DFT results

formula; space group; system; theory; remark; result
diamond cubic Si; Fd-3m; B on Si's site next to interstitial Fe, net spin 4 μB at charge +1 and 3 μB at charge 0; DD-r2SCAN; such values missed their lab check; "E(q = +1, Req of q = 0) − E(q = +1, Req of q = +1) 0.09 eV; Huang–Rhys factor S for relaxation in charge state +1 from the geometry of charge state 0 3.8; effective phonon energy ħΩ in charge state +1, along the +1/0 configuration coordinate 23 meV; E(q = 0, Req of q = +1) − E(q = 0, Req of q = 0) 0.10 eV; Huang–Rhys factor S for relaxation in charge state 0 from the geometry of charge state +1 4.0; effective phonon energy ħΩ in charge state 0, along the +1/0 configuration coordinate 24 meV"
4H-SiC; P63mc; Ge on Si's site next to interstitial H, on the quasi-cubic site of Si, net spin 0 μB at charge +1 and 1 μB at charge 0, in a metastable form at charge +1; DFT-r2SCAN; "a lower electronic state was found; one charge is never the lowest (negative U); from an extrapolated curve; such values missed their lab check"; E(q = 0, Req of q = +1) − E(q = 0, Req of q = 0) 1.73 eV